In2Te3 (diindium tritelluride) in #9 by r²SCAN+rVV10 and r²SCAN (remark: signs depend on the cell's orientation) → piezoelectric constant d11 2.2 pC/N, piezoelectric constant d12 0.1 pC/N, piezoelectric constant d13 0.3 pC/N, piezoelectric constant d15 15.2 pC/N, piezoelectric constant d24 13.7 pC/N, piezoelectric constant d26 0.6 pC/N